r2SCAN predicts that TaRu3 (C2/m, #12) has an electronic density of states near the Fermi level (within about 0.4 eV) of 0.987 states/eV per atom.
HSE06 predicts that CuAg3Bi2O6 (Pc) has a theoretical bandgap of 2.04 eV.
PBEsol predicts that Pb4Cd2Sn2AsTe7 (Cm, #8) (distant pair) has an E(pair) − E(isolated defects) of -0.034 eV.
r2SCAN+D3(BJ) predicts that a neutral Au vacancy in Au2Ag5Al (Pbam) (32-atom cell, from the pure elements) has an E_f of 1.24 eV.
r2SCAN gives As substituting for Pd (4-fold site) in Pd2Si (P31m) (1 in 18) an electronic density of states near the Fermi level (within about 0.4 eV) of 0.225 states/eV per atom.
r2SCAN predicts that a neutral N vacancy (next to 5 Mo and 1 Ti) in Ti5Mo3N4 (Pmm2) (24-atom cell, from the pure elements) has an E_f of 1.82 eV.
PBEsol predicts that an Ag_Nb center in rhombohedral KNbO3 (sublattice concentration 1/7) has a substitution energy E_sub of 12.19 eV.
HSE06 predicts that the (110) surface of Rb2LiAlH6 (Fm-3m) (11.3 Å film) has an electron affinity χ of 1.72 eV.
PBEsol predicts that MgAl2Se4 (I-42m, #121) has an arithmetic mean of the Voigt and Reuss shear moduli of 17.96 GPa, a Young's modulus (Voigt–Reuss–Hill average) of 46.66 GPa, a C11 of 59.44 GPa, a C12 of 46.15 GPa, a C13 of 24.85 GPa and a C33 of 48.02 GPa.
r2SCAN predicts that Cu substituting for Ag in MgTiAuAg (F-43m) (1 in 8) has a unit cell dimension a of 6.476 Å, an average nearest-neighbor distance at the 8-coordinate dopant site of 2.741 Å and a ΔV/V (per-atom volumes) of -0.978 %.
N12 gives an Ir_Co center in CoNi2Zn (I4/mmm, #139) (sublattice concentration 1/8) (remark: doubtful: it includes the strain energy of another functional's geometry) a substitution energy E_sub of -0.02 eV.
HSE12s predicts that a (11-20)-oriented film of TiAgIn (thickness ≈ 9 Å, Hg substituted for the outermost Ag) has an electronic density of states near the Fermi level (within about 0.2 eV) of 0.702 states/eV per atom.